compound; space group; case; theory; result
NTa; P6₃/mmc; at the lattice parameters of TcN; GGA-PBEsol; "DOS within ~0.2 eV of EF 0.217 states/eV per atom; mean magnitude of the group velocity on the Fermi surface 5.465 10⁵ m/s"
C₄GePb₅; Imm2; -; r2SCAN meta-GGA; volume 21.0 Å³ per atom